First-principles data

Within rev-vdW-DF2, the reaction Al(N(CH3)2)2(dmap)* → Al(N(CH3)2)2* + dmap* on Al/Ni-terminated NiAl(110) (dmap: 1-dimethylamino-2-propoxide) is found to have a TS Al···O distance (bond cleavage) of 3.08 Å, a modulus of the imaginary harmonic frequency of the transition structure on a rigid slab of 125 1/cm, a Q_ads^TS (Bader, net) of -0.53 e and a ZPE difference between transition state and initial state of -0.02 eV.
the splitting of Al(CH₃O)I₂* into AlI₂* and CH₃O* on the Al₃Ta(110) surface with aluminum as the outermost layer was studied in rev-vdW-DF2 (remark: a stray imaginary mode, so a lower structure may lie near), where its TS Al···O distance (bond cleavage) equals 2.65 Å, its modulus of the imaginary harmonic frequency of the transition structure on a rigid slab equals 181 1/cm, its Q_ads^TS (Bader, net) equals -1.30 e and its ZPE difference between transition state and initial state equals -0.04 eV.